[r²SCAN] cubic boron nitride, Zn incorporated on the B sublattice, q = +1, 2 unpaired spins (remark: rough, as its spin state depends on the k-points; sensitive to a small gap between the defect's levels): k_stretch(Zn–N) for the nearest N = 21.2 eV/Å², radial force constant k_r between Zn and each of the 2nd to 4th closest neighbouring N atoms = 14.4 eV/Å²